Calculated properties

Formula  Space group  Case  Method  Remark  Result
CsAsH2  Cm  neutral As vacancy, 48-atom cell  DFT-PBEsol  doubtful: the moment doesn't fit the electron count, so bands are partly filled on this k-mesh  computed widest gap near the Fermi level 1.618 eV; computed gap between filled and empty levels 0.000 eV
BaSrAgBi intermetallic  F4̄3m  (1 1 0) surface, film thickness 8.6 Å  HSEsol  -  ionization energy 3.0 eV